DFT-PBEsol gives Ti3Zn2In (space group P4/mmm) a bulk elastic modulus of 118 GPa.
PET-OMAD-S (machine-learned potential) predicts that TaMo3 (space group P4/mmm) has a bulk elastic modulus of 239 GPa.